Compound  Space group  Case  Method  Remark  Result  experiment
Cu2HgSiSe2Te2  No. 5  Br_Te center, 1 in 8  r2SCAN  -  calculated widest gap in the density of states around E_F 0.229 eV; calculated occupied-unoccupied gap 0.000 eV  -
BaAuZn2Ga  No. 107  V_Au^× center, 25-atom cell, from the pure elements  r2SCAN+D4  -  formation energy E_f 1.7 eV  -
Hf4TaSe10  No. 2  Ti_Hf center (site 1 of 2), 1 in 8  SCAN+rVV10  doubtful: it includes the strain energy of another functional's geometry  energy of substitution 0.6 eV  -
CaPtPdGe2  I-4m2  -  PBEsol+DMFT  -  largest screened d-shell local moment in the paramagnetic phase 0.019 μB; largest unscreened (instantaneous) d-shell local moment 0.700 μB; mass enhancement m*/m 1.006  -
HgGeSe  No. 156  (11-20) face, 5.9 Å film  MS0  doubtful: it includes the strain energy of another functional's geometry  E_surf 0.1 J/m²  -
ordered Mg2RuAl0.5In0.5  No. 12  -  PET-OMat-S (machine-learned potential)  -  bulk modulus B_0 80 GPa  -
21R-carborundum  -  Bi_Si center (site 2 of 7), 4.76% Bi  HSE06  doubtful: the moment doesn't fit the electron count, so bands are partly filled on this k-mesh  calculated widest gap in the density of states around E_F 2.212 eV; calculated occupied-unoccupied gap 0.000 eV; net spin magnetic moment per cell 0.555 μB; max. atomic spin moment m_s 0.061 μB  undoped SiC (21R, R3m): band gap = 2.86 eV (4.2 K, indirect, exciton gap (exciton binding energy not added))
Hf4BN2  No. 63  H_i^× center, 42-atom cell  r2SCAN  doubtful: the average over energy may be far from the value at the Fermi level itself, and can even change the other way  DOS within ~0.4 eV of E_F 0.306 states/eV per atom  -
Ni5GeAs  No. 123  As_i^× center, 28-atom cell, from the pure elements  HSE06  doubtful: it includes the strain energy of another functional's geometry  formation energy E_f 2.5 eV  -
ordered Hf0.25Zr0.25Ti0.5S2  -  Sn_Ti center in a sheet, 1 in 6  HSE06  -  calculated widest gap in the density of states around E_F 1.279 eV; calculated occupied-unoccupied gap 1.279 eV  -
SnWMoS6  -  ultrathin sheet  PBEsol  -  conduction band minimum below the vacuum level 5.4 eV  -
CaLaPd2As2  No. 164  -  PET-OMat-S (machine-learned potential)  -  bulk modulus B_0 75 GPa  -